{"compound": "Y8GaSe4S3", "space_group": "R-3m", "method": "r2SCAN+D3(BJ)", "density of states within about 0.4 eV of the Fermi level [states/eV per atom]": 0.332}
{"compound": "VZn2CdGa3", "space_group": "C2/m", "method": "DFT (LDA)", "density of states within about 0.4 eV of the Fermi level [states/eV per atom]": 0.311, "shear modulus (Hill average) [GPa]": 64.17, "Young's modulus (Hill average) [GPa]": 161.8, "Poisson's ratio (Hill average)": 0.261, "longitudinal speed of sound in a polycrystal [km/s]": 5.110, "transverse speed of sound in a polycrystal [km/s]": 2.908}
{"compound": "Ru2B3", "space_group": "P63/mmc", "system": "F substituting for B (6-fold site), 1 in 24", "method": "DFT-r2SCAN", "density of states within about 0.4 eV of the Fermi level [states/eV per atom]": 0.312}
{"compound": "Ta2Si", "space_group": "I4/mcm", "method": "DFT-r2SCAN", "density of states within about 0.4 eV of the Fermi level [states/eV per atom]": 0.542}
{"compound": "ZrNb5N6", "space_group": "R32", "system": "neutral Nb-on-Zr antisite, 48-atom cell", "method": "DFT-r2SCAN", "density of states within about 0.4 eV of the Fermi level [states/eV per atom]": 0.270}
{"compound": "HfAu6In", "space_group": "C2/m", "method": "DFT-PBEsol", "density of states within about 0.4 eV of the Fermi level [states/eV per atom]": 0.253}
{"compound": "ordered Hf1.5Zr0.5BiP", "space_group": "P3m1", "system": "point defect Sb_Bi (next to 6 Hf), 25% Sb", "method": "DFT-r2SCAN", "density of states within about 0.4 eV of the Fermi level [states/eV per atom]": 0.295}
{"compound": "Pd4CuSn", "space_group": "C2/m", "system": "neutral Pd vacancy (next to 2 Cu, 7 Pd and 3 Sn), 36-atom cell", "method": "DFT-HSE06", "density of states within about 0.4 eV of the Fermi level [states/eV per atom]": 0.302}